Simulation summary

Formula & Space group & System & Functional & Electron effective mass m* [mₑ] \\
\hline
RbGeBrI$_2$ & Cm & uniaxial [001] strain of +1.2% & PBE+D3(BJ) & 0.28 \\
GaSBr & - & 2D sheet & vdW-DF-cx & 0.63 \\
ScLaSi$_2$O$_7$ & C2 & under 8 GPa pressure & PBEsol & 2.06 \\
Ga6AlP3As4 & R3m & -1.5% uniaxial strain along [11-20] & AM05 & 0.19 \\
GeSi$_2$O$_6$ & C2 & (001) biaxial strain, ε = -1.5% & PBE+D3 & 0.53 \\
SnGeSi$_2$O$_8$ & Cmmm & (001) biaxial strain, ε = -1.6% & PBE & 0.29 \\
Sn$_4$S$_7$Se & P3m1 & - & PBE+D3(BJ) & 0.38 \\
Al$_3$InAs$_4$ & P$\bar{4}$3m & uniaxial [001] strain of +2.25% & PBE & 0.08 \\
Cu2CdSiSe4 & I-4 & +2.4% biaxial strain in the (001) plane, other dimensions held & RPBE & 0.09 \\
TiBi$_2$PbO$_6$ & R32 & under 6 GPa pressure & PBE & 3.24 \\
cubic CaF$_2$ & - & - & PBE & 0.55 \\
cubic AlF$_3$ & - & (001) biaxial strain, ε = -2% & r2SCAN & 0.58 \\